Calculated properties

At the r2SCAN+D3(BJ) level, C26H8Cl2F14N2O4 (P-1) (remark: doubtful) shows a hole mass (harmonic mean over directions) of 4.896 m_e. According to r²SCAN, Al2Ga5Sb7 (I-4m2) (-1.2% [001] uniaxial strain) has a hole mass (harmonic mean over directions) of 0.105 m_e, an energy relative to the unstrained cell of 0.841 meV/atom and a uniaxial stress, positive in tension of -0.740 GPa. According to r2SCAN+D3(BJ), BrC7F4N (Pna2_1) (at p = 4 GPa) has a hole mass (harmonic mean over directions) of 2.249 m_e. At the GLLB-SC level, Pb3STe2 (Immm) (+3% biaxial strain in the (010) plane) shows a hole mass (harmonic mean over directions) of 0.169 m_e. At the r2SCAN+D3(BJ) level, C12H16CdN2S8 (C2/m) (-0.8% biaxial strain parallel to (010)) (remark: doubtful) shows a hole mass (harmonic mean over directions) of 2.944 m_e. According to r²SCAN, Ba2Cu2La2S3Se3 (Pm) has a hole mass (harmonic mean over directions) of 1.497 m_e. At the PBEsol+D3(BJ) level, CaPS3 (R-3) (remark: doubtful) shows a hole mass (harmonic mean over directions) of 1.528 m_e. At the GLLB-SC level, CdSe4Te2Zn5 (P31m) (-1.6% biaxial strain parallel to (0001)) shows a hole mass (harmonic mean over directions) of 0.280 m_e. At the LDA level, Al2LaO6Sc (P4/mmm) (sheared by +2.25% between the [100] and [001] axes) shows a hole mass (harmonic mean over directions) of 0.746 m_e. At the mTASK level, Pb2Hg2ZnTe5 (I-4m2) shows a hole mass (harmonic mean over directions) of 0.531 m_e. According to LDA, S4SnTe (P2/m) (sheared by +4.5% between the [100] and [010] axes) (remark: doubtful) has a hole mass (harmonic mean over directions) of 0.636 m_e. At the SCAN+rVV10 level, KN2V (Fd-3m) (remark: doubtful) shows a hole mass (harmonic mean over directions) of 0.288 m_e. According to r²SCAN, anticotunnite Li2O (+1.5% biaxial strain parallel to (100)) has a hole mass (harmonic mean over directions) of 1.573 m_e. At the r²SCAN level, AlCs2H6Li (Fm-3m) shows a hole mass (harmonic mean over directions) of 0.863 m_e and a median energy of the optical transitions of 7.351 eV. According to r2SCAN+D3(BJ), C12H8AgN5O3 (C2) (at p = 6 GPa) (remark: doubtful) has a hole mass (harmonic mean over directions) of 3.820 m_e. At the GGA-PBEsol level, NaS (Cmce) (sheared by +0.75% between the [100] and [010] axes) (remark: doubtful: it relaxed to a cell whose proportions differ from the given one's by over 8%) shows a hole mass (harmonic mean over directions) of 1.399 m_e, an energy relative to the unstrained cell of 0.052 meV/atom and a shear stress of 0.133 GPa. At the rVV10 level, C22H18B2 (P2_1/c) shows a hole mass (harmonic mean over directions) of 2.986 m_e. At the BLYP level, Au2BaSe4Si (I222) shows a hole mass (harmonic mean over directions) of 0.528 m_e. According to r²SCAN, Pb2MoWO8 (I-4) has a hole mass (harmonic mean over directions) of 1.388 m_e. According to rVV10, C3H3N7O3 (P-1) (remark: doubtful) has a hole mass (harmonic mean over directions) of 3.769 m_e. At the GGA-PBEsol level, RbZn2Br5 (C2) (on the lattice of RbZn2I5) (remark: doubtful) shows a hole mass (harmonic mean over directions) of 3.089 m_e. According to LDA, AlInS3 (R3m) has a hole mass (harmonic mean over directions) of 0.534 m_e. According to optB88-vdW, C6H7N3O3 (P2_1/c) (-0.8% biaxial strain parallel to (001)) has a hole mass (harmonic mean over directions) of 5.532 m_e. At the HSE level, Sn3N4 (Pnma) (remark: doubtful) shows a hole mass (harmonic mean over directions) of 0.850 m_e.